AlGaS3 (C2/m)
functional: PBEsol
E_form: -0.81 eV per atom

Sr2SbVO6 (Amm2)
functional: PBE
remark: doubtful: it includes the strain energy of another functional's geometry
E_form: -2.31 eV per atom

CrCS (Pmn21)
functional: LDA
remark: doubtful: the cell's symmetry or starting geometry may have kept it from a lower structure
E_form: 0.12 eV per atom

Co2W2BP (Pmn2_1)
functional: PBE
remark: doubtful: it includes the strain energy of another functional's geometry
E_form: -0.40 eV per atom

ordered Hf0.5Zr0.5SeTe (P2/m)
functional: r2SCAN
remark: doubtful: it includes the strain energy of another functional's geometry
E_form: -1.28 eV per atom

Ga2AlBN4 (Amm2)
functional: PBE
E_form: -0.57 eV per atom

Si6GeC3Sn2 (Cm)
functional: PBE
E_form: 0.36 eV per atom

Ni2CoSi6 (P-3m1)
functional: LDA
remark: doubtful: it includes the strain energy of another functional's geometry
E_form: -0.45 eV per atom

ordered PdSi0.25Ge0.75 (Pm)
functional: PBEsol
E_form: -0.53 eV per atom

GeHfN2O (Cm)
functional: SCAN
remark: doubtful: it includes the strain energy of another functional's geometry
E_form: -1.47 eV per atom

ordered Ga0.5Al1.5BN3 (Cm)
functional: PET-OMAD-S+D3(BJ) (machine-learned potential)
E_form: -1.15 eV per atom

In2CdSe2S2 (C2)
functional: rSCAN
remark: doubtful: it includes the strain energy of another functional's geometry
E_form: -0.74 eV per atom

ordered Al0.5In0.5P0.5As0.25Sb0.25 (Pm)
functional: LDA
remark: doubtful: it includes the strain energy of another functional's geometry
E_form: -0.26 eV per atom

AgHf2 (I4/mmm)
functional: PET-OMat-S (machine-learned potential)
E_form: -0.13 eV per atom

ordered Ba0.25Sr0.75FCl (I4mm)
functional: SevenNet-l3i5 (machine-learned potential)
E_form: -3.29 eV per atom

InSbTe3 (Cc)
functional: PBE
E_form: -0.13 eV per atom

ZrSnSe2S2 (P2/m)
functional: PBE+D3(BJ)
E_form: -0.91 eV per atom

PtBaSi3 (I4mm)
functional: LDA
remark: doubtful: it includes the strain energy of another functional's geometry
E_form: -0.75 eV per atom

TiTlCsF6 (P3m1)
functional: SCAN
remark: doubtful: it includes the strain energy of another functional's geometry
E_form: -3.26 eV per atom

Sn2PbGe3Se6, sheet
functional: SevenNet-l3i5 (machine-learned potential)
E_form: -0.30 eV per atom

ordered Hf0.5Zr0.5S2 (C2/m)
functional: optB88-vdW
remark: doubtful: it includes the strain energy of another functional's geometry
E_form: -1.78 eV per atom

Cd4Zn4Se3Te5 (Pm)
functional: r2SCAN
E_form: -0.63 eV per atom

PbAu2BaO4 (C2/m)
functional: PBE
E_form: -1.05 eV per atom

ordered Ge1.5Si1.5N4 (Cc)
functional: PBE
E_form: -0.51 eV per atom